compound; space group; case; method; remark; result
BiScAl2O6; I-42m, no. 121; at a pressure of 16 GPa; GLLB-SC; doubtful; directionally averaged hole effective mass (harmonic mean) 0.861 m_0
In2Bi; P6/mmm, no. 191; -; DFT-r2SCAN; -; mean atomic volume 29.0 Å^3/atom
Mn3Co3GaGe; P4mm; -; DFT (LDA); doubtful: it includes the strain energy of another functional's geometry; formation energy from the elements -0.05 eV/atom
PtAu2CdZn4; R-3m, no. 166; -; r²SCAN+rVV10; -; density of electronic states g(E) within roughly 0.2 eV on either side of the Fermi level 0.252 states/eV per atom
Y2ScAlO6; P-6m2; at 9 GPa; DFT-PBEsol; -; "cell parameter a 3.457 Å; cell parameter along the c axis 11.53 Å; mass per unit volume 4.810 g/cm3; mean nearest-neighbour distance 1.978 Å; distance from aluminum to the closest atom in its first coordination shell 1.769 Å; maximum first-shell bond length around aluminum 1.769 Å"
MgB2Cl8; P-3m1, no. 164; -; PBE+D3(BJ); -; mean atomic volume 24.7 Å^3/atom
spinel LiCr2O4; -; in the LiMo2O4 lattice; DFT (LDA); doubtful: the average over energy may be far from the value at the Fermi level itself, and can even change the other way; density of electronic states g(E) within roughly 0.4 eV on either side of the Fermi level 0.525 states/eV per atom
Ga2AlAs3; Imm2, no. 44; (001) biaxial strain, ε = -2%; GFN1-xTB (tight binding); without LO-TO splitting; maximum zone-center phonon frequency (no LO-TO splitting) 340 cm⁻¹